Simulation summary

HSE03 predicts that Fr2AgGaF6 (Fm-3m, no. 225) has a lowest optical phonon at the zone centre (negative if imaginary) of 57.04 cm⁻¹.

PET-MAD-S 1.6 (machine-learned potential) predicts that Ba4SrAu2S7O (Cm) (+3% biaxial strain in the (100) plane, other dimensions held) has a lowest optical phonon at the zone centre (negative if imaginary) of 40.14 cm⁻¹.

DFT (r2SCAN) gives Sr2AsBr (R-3m, no. 166) (+1.2% isotropic strain within the (0001) plane) a lattice constant a of 4.607 Å, a lattice constant c of 22.00 Å, a density of 4.067 g/cm³, a mean distance to the nearest neighbour of 3.160 Å, a shortest distance from Sr to its first shell of neighbours of 3.083 Å and a longest distance from Sr to its first shell of neighbours of 3.393 Å.

DFT (LDA) predicts that HfTi2S6 (P-31m, no. 162) (-0.5% isotropic strain within the (0001) plane) (remark: doubtful: the gap is so narrow that the bands may be crossed or inverted) has a computed band gap of 0.09 eV.

r2SCAN-L gives Ti4RhCu3 (P4mm, no. 99) a volume of 14.5 Å³ per atom.

DFT-PBEsol predicts that Pb2HfTiO6 (Imm2) (remark: without LO-TO splitting) has a top optical phonon of 789 cm⁻¹.

DFT (r2SCAN) gives stannite Cu2ZnGeSe4 (I-42m) a lowest optical phonon at the zone centre (negative if imaginary) of 62.80 cm⁻¹.

As measured, unstrained As (amorphous) has a band gap of 1.18 eV (300 K). HISS predicts that gray arsenic (uniaxial strain ε = -2% along [11-20]) has a computed band gap of 0.00 eV.